Simulation summary

The band of the symmetric C-H stretch of CH3 bonded to N (2 modes per cell) at the reacting site after the step O-HfCl3* + Me2NNH2 → O-HfCl2(NHNMe2)* + HCl (earlier: HfCl4 binds at O-H and loses Cl as HCl) on OH-terminated α-cristobalite SiO2(101) with 4.9 single Si-OH groups per nm² (cell covering 1.6 square nanometres) was studied in PBEsol (remark: not checked against measurements; the product may have lower forms), where its IR intensity per cell with the field normal to the surface equals 30 km/mol.